First-principles data

Q: What does PBE+D3(BJ) give for SbGaSe2Te (R3m, no. 160)?
A: The lattice parameter along the a axis is 3.934 Å, the c is 28.04 Å, the D_calc is 6.323 g/cc, the average distance from each atom to its closest neighbor is 2.761 Å and the average interlayer distance d is 9.346 Å.